Computed values

Within Stillinger-Weber (force field), a freestanding sheet of ordered MoS1.5Se0.5 (+1% in-plane biaxial strain) is found to have an E_strain of 2.307 meV per atom and an avg. in-plane σ2D (tension > 0) of 1.237 N/m.